According to WC, the (001) surface of moganite (SiO2) in C2/c (13.7 Å film) has a CBM depth below vacuum of 4.80 eV. As measured, SiO2 (amorphous) has an electron affinity of 0.9 eV (298 K).
At the PET-OMat-S (machine-learned potential) level, the rock-salt InN (0 0 1) surface in No. 225 (t_film = 7.1 Å) shows a surface formation energy of 0.67 J m⁻².
At the r²SCAN level, Nb substituting for Re in ReO3 in P6322 (under +1.5% of biaxial strain in the (0001) plane, 1 in 6) shows a ΔE_sub of -3.44 eV.
According to rVV10, the monoclinic Ge2NbSi2W (1 0 0) surface in No. 12 (t_film = 16.3 Å) (remark: doubtful: it includes the strain energy of another functional's geometry) has a surface formation energy of 1.73 J m⁻².